Computed values

At the PBEsol ΔSCF on HSE06 geometries level, an O atom (bonded to 2 Al at 1.72 to 1.73 Å and 1 In at 2.24 Å; 2.9 Å from the defect's centre; 0.6 Å into the amorphous In3GaZn2O8 from the interface) at an O vacancy (charge 0; 1.2 Å into the amorphous Al2O3 from the interface) in a stack of a-Al₂O₃/a-In₃GaZn₂O₈ stack (remark: atoms' shifts narrowly missed their lab check; one small model of the interface) shows an O 1s XPS peak shift toward higher binding energy from the average position inside the amorphous In₃GaZn₂O₈ before the defect is introduced of 0.03 eV, an O 1s initial-state shift with respect to the average binding energy in the interior of the amorphous In₃GaZn₂O₈ without the defect of -0.85 eV and a core-hole relaxation contribution to the O 1s chemical shift vs. the defect-free a-In₃GaZn₂O₈ interior average of 0.88 eV.